Calculated properties

## Na<sub>2</sub>B<sub>14</sub>P<sub>2</sub>O<sub>5</sub>N<sub>14</sub>H<sub>2</sub> (space group P-1, #2)
the Bethe-Salpeter equation (on r²SCAN's bands) results
BSE binding energy of the lowest singlet exciton: 0.928 eV
energy offset ΔE of the lowest optically bright exciton from the lowest singlet state: 0.000 meV
energy spacing from the lowest singlet exciton (S<sub>1</sub>) to the first nondark one: 0.000 meV
total oscillator strength of the first bright excitonic transition: 7.18 per nm³
oscillator strength of the first bright exciton along its strongest polarization direction: 21.5 per nm³
singlet–triplet energy gap ΔE<sub>ST</sub>: 111.3 meV

## HfGeCl6 (space group R-3)
the Bethe-Salpeter equation (on r²SCAN's bands) results
BSE binding energy of the lowest singlet exciton: 0.452 eV
energy offset ΔE of the lowest optically bright exciton from the lowest singlet state: 0.000 meV
energy spacing from the lowest singlet exciton (S<sub>1</sub>) to the first nondark one: 0.000 meV
total oscillator strength of the first bright excitonic transition: 2.00 per nm³
oscillator strength of the first bright exciton along its strongest polarization direction: 6.0 per nm³
singlet–triplet energy gap ΔE<sub>ST</sub>: 210.8 meV

## Sr<sub>2</sub>RuC<sub>18</sub>H<sub>18</sub>Br<sub>6</sub> (space group P-3, #147)
the Bethe-Salpeter equation (on r²SCAN's bands) results
BSE binding energy of the lowest singlet exciton: 1.990 eV
energy spacing from the lowest singlet exciton (S<sub>1</sub>) to the first nondark one: 1849 meV
singlet–triplet energy gap ΔE<sub>ST</sub>: 481.6 meV

## sodium magnesium mercury fluoride Na<sub>4</sub>MgHgF<sub>8</sub> (space group F-43m, #216), gap: G0W0
the Bethe-Salpeter equation (on r²SCAN's bands) results
BSE binding energy of the lowest singlet exciton: 2.687 eV
energy spacing from the lowest singlet exciton (S<sub>1</sub>) to the first nondark one: 3 meV
singlet–triplet energy gap ΔE<sub>ST</sub>: 979.9 meV